With r²SCAN, we obtain for sperrylite (PtAs2) (carriers: holes, per-atom: 0.1) a superconducting Tc at 0.1 holes/atom (r2SCAN) of 0.8 K, a r2SCAN-based critical temperature for superconductivity in anisotropic theory under p-type doping of 0.1 holes per atom of 0.8 K, an EPC constant λ at a p-type doping level of 0.1 holes/atom (r2SCAN) of 0.40 and a logarithmic average frequency of the Eliashberg function α²F(ω) from r2SCAN with 0.1 doped holes per atom of 18.6 meV.